{"compound": "Ca23TiW7PoO48", "space_group": "No. 2", "method": "r²SCANh", "magnetic moment per atom [μB per atom]": 0.00}
{"compound": "CaSnTeO6", "space_group": "No. 163", "method": "r²SCAN+rVV10", "magnetic moment per atom [μB per atom]": 0.00}
{"compound": "Ba2AsCl", "space_group": "No. 166", "method": "HSE06+D3", "magnetic moment per atom [μB per atom]": 0.00}
{"compound": "ordered Ge0.5Si0.5O2", "space_group": "No. 152", "method": "HSE06", "magnetic moment per atom [μB per atom]": 0.00}
{"compound": "Rb2HfTe3", "space_group": "No. 15", "method": "r²SCAN+rVV10", "magnetic moment per atom [μB per atom]": 0.00}
{"compound": "Zr8Si7Te9", "space_group": "No. 115", "method": "r²SCAN+rVV10", "magnetic moment per atom [μB per atom]": 0.00}
{"compound": "K7Na8MoC16", "space_group": "Pm", "method": "r2SCAN", "magnetic moment per atom [μB per atom]": 0.16}
{"compound": "Ge4SiS6", "space_group": "No. 9", "method": "r²SCAN+rVV10", "magnetic moment per atom [μB per atom]": 0.00}
{"compound": "Rb2Sr2GeNb2O10", "space_group": "No. 139", "method": "r2SCAN", "magnetic moment per atom [μB per atom]": 0.00}
{"compound": "Cs2GaTaSe5", "space_group": "No. 5", "method": "r²SCAN+rVV10", "magnetic moment per atom [μB per atom]": 0.00}
{"compound": "TiVMoN3", "space_group": "No. 174", "method": "r2SCAN", "remark": "the magnetic order is undecided", "magnetic moment per atom [μB per atom]": 0.00}
{"compound": "Ca12Bi8Sc11NbS16", "space_group": "No. 164", "method": "r²SCAN+rVV10", "remark": "the magnetic order is undecided", "magnetic moment per atom [μB per atom]": 0.04}
{"compound": "GaTi3O8", "space_group": "No. 71", "method": "r2SCAN", "magnetic moment per atom [μB per atom]": 0.00}
{"compound": "CsHgBr2Cl", "space_group": "P4/mmm", "method": "r²SCAN+rVV10", "magnetic moment per atom [μB per atom]": 0.00}
{"compound": "TlIn2AlS4", "space_group": "No. 15", "method": "HSE06", "magnetic moment per atom [μB per atom]": 0.00}
{"compound": "SbAsSeS2", "space_group": "No. 4", "method": "r²SCAN+D4", "magnetic moment per atom [μB per atom]": 0.00}
{"compound": "Ba2GdO3I", "space_group": "P4/nmm", "method": "r²SCAN+rVV10", "magnetic moment per atom [μB per atom]": 0.00}
{"compound": "Cu3PSe4", "space_group": "No. 121", "method": "HSEsol", "magnetic moment per atom [μB per atom]": 0.00}
{"compound": "CaAs2O6", "space_group": "Pbcn", "method": "HSE06", "magnetic moment per atom [μB per atom]": 0.00}
{"compound": "AlO(OH)", "space_group": "P63mc", "method": "r²SCAN+rVV10", "magnetic moment per atom [μB per atom]": 0.00}
{"compound": "GeOsSe", "space_group": "No. 29", "method": "r²SCAN+rVV10", "magnetic moment per atom [μB per atom]": 0.00}
{"compound": "Ag5Al3Se6I2", "space_group": "No. 217", "method": "r²SCAN+rVV10", "magnetic moment per atom [μB per atom]": 0.00}
{"compound": "Hf5MnSb3", "space_group": "No. 193", "method": "r2SCAN", "magnetic moment per atom [μB per atom]": 0.19}
{"compound": "Rb2Na4Ba6Sr3Te12", "space_group": "No. 123", "method": "vdW-DF-cx", "magnetic moment per atom [μB per atom]": 0.00}
{"compound": "Hf2GeAs", "space_group": "No. 194", "method": "r2SCAN", "magnetic moment per atom [μB per atom]": 0.00}
{"compound": "LuRh2Cd2", "space_group": "No. 139", "method": "r2SCAN", "magnetic moment per atom [μB per atom]": 0.00}
{"compound": "Mg11Zn4VS16", "space_group": "No. 139", "method": "r2SCAN", "remark": "the magnetic order is undecided", "magnetic moment per atom [μB per atom]": 0.09}
{"compound": "KNbN2", "space_group": "No. 92", "method": "LAK", "magnetic moment per atom [μB per atom]": 0.00}
{"compound": "Lu2SeS2", "space_group": "No. 71", "method": "r²SCAN+rVV10", "magnetic moment per atom [μB per atom]": 0.00}
{"compound": "BaTeI", "space_group": "Immm", "method": "r²SCAN+rVV10", "magnetic moment per atom [μB per atom]": 0.00}
{"compound": "Ca5Ge2Te2", "space_group": "Cmce", "method": "r2SCAN", "magnetic moment per atom [μB per atom]": 0.00}
{"compound": "Al4Ge9SiO26", "space_group": "P-1", "method": "r²SCAN+rVV10", "magnetic moment per atom [μB per atom]": 0.00}